Computed values

compound	system	theory	remark	result
amorphous SiO2 functionalized with Si-CH3 at 4.1 groups per nm²	etch step (*O)3Si(CH3) + HCl(g) → (*O)3SiCl + CH4(g) (HCl replacing CH3), reacting Si initially has nearest neighbors O at 1.62, 1.64 and 1.67 Å and C at 1.85 Å and loses its bond to the one at 1.85 Å, 1.45 nm² cell	RPBE//r2SCAN+rVV10	not checked against measurements; one patch of a glass that a learned potential made; one site of one small amorphous model	initial-state adsorption energy Ead (negative for binding) -0.04 eV
Si(100)-(2×1):Cl with one Cl on each dimer atom	etch step (*Ge)(*Si)SiCl2 + HCl(g) → (*Si)SiCl3 + *GeH (HCl breaking the Si-Ge back bond; once the site has reacted with 1 Cl2; Ge in place of one of the site's Si neighbours), 1.18 nm^2 surface supercell	HSE06-D3(BJ)//r2SCAN+rVV10 with a ωB97M-V cluster correction	not checked against measurements; includes the strain of a crowded layer	binding energy of the reactant on the surface before reaction (negative if bound) -0.13 eV; reaction energy relative to the separated reactants -0.99 eV
clean Ge(001)-2×1	reaction C2H2(g) → C2H2* (addition to dangling bonds; one C atom bonds to each site) at the two atoms of one dimer (bare Ge and bare Ge), 2.56 nm² cell	RPBE//r2SCAN+rVV10	not checked against measurements	pre-reaction adsorption energy, negative when bound 0.00 eV; reaction energy from separated reactants to product -1.23 eV
H-covered Si(001)-2×1, with one Ge atom just under the site	reaction Ge2H6(g) + H* → GeH3* + GeH4(g) (exchange with a surface group; the molecule's Ge atom gives one of its own H atoms to the leaving group, and takes the surface's) at a surface Si atom, 2.36 nm² cell	ωB97M-V//r2SCAN+rVV10 with a CCSD(T) cluster correction	not checked against measurements	pre-reaction adsorption energy, negative when bound -0.47 eV; net reaction energy including product desorption, from separated reactants to separated products -0.18 eV; product-complex energy relative to the separated reactants (products adsorbed, not yet desorbed) -0.35 eV; energy of desorption of the gaseous product 0.17 eV
otherwise H-terminated 4H-SiC(0001) with bilayer steps	reaction NH3(g) → NH2* + H* (dissociative adsorption; NH2 goes to the Si atom and H to the C atom) at an atom of a step's edge and a top atom bonded to it (bare C and bare Si), periodic surface cell, 2.62 nm²	r2SCAN+rVV10	not checked against measurements	pre-reaction adsorption energy, negative when bound -1.87 eV; reaction energy from separated reactants to product -3.56 eV
hydroxylated α-Al2O3(0001) with 15.3 bridging OH/nm²	reaction O-H* + SiH2(NEt2)2 → O-SiH2(NEt2)* + HNEt2 (first ligand exchange), periodic surface cell, 1.37 nm²	RPBE//r2SCAN+rVV10	not checked against measurements	pre-reaction adsorption energy, negative when bound 0.39 eV; net reaction energy including product desorption, from separated reactants to separated products 0.04 eV; energy change from the separated reactants to the separated products, at the energetically preferred site found -0.28 eV; product-complex energy relative to the separated reactants (products adsorbed, not yet desorbed) 0.37 eV; energy of desorption of the gaseous product -0.33 eV